First-principles data

Q: What does transition-state theory on CCSD(T)//PBE0-D3(BJ) give for the gas-phase reaction GaMe2(iBu) → GaHMe2 + Me2C=CH2 (remark: not checked against measurements)?
A: The log10 of the high-pressure rate constant in s⁻¹ (200 °C) is -2.2, the log10 of the high-pressure rate constant in s⁻¹ (300 °C) is 0.4 and the log10 of the high-pressure rate constant in s⁻¹ (400 °C) is 2.3.

Q: What does transition-state theory on ωB97M(2)//PBE0-D3(BJ) give for the gas-phase reaction ZnMe(NEt2) → ZnMe(NHEt) + C2H4 (remark: not checked against measurements)?
A: The log10 of the high-pressure rate constant in s⁻¹ (200 °C) is -16.3, the log10 of the high-pressure rate constant in s⁻¹ (300 °C) is -11.0 and the log10 of the high-pressure rate constant in s⁻¹ (400 °C) is -7.3.